crystal, symmetry, method, remark, energy of mixing from MgZn2O3 and CdZn2O3 in the R3 structure [meV/atom]
MgCdZn4O6, R3, TPSS, doubtful: it includes the strain energy of another functional's geometry, -2.079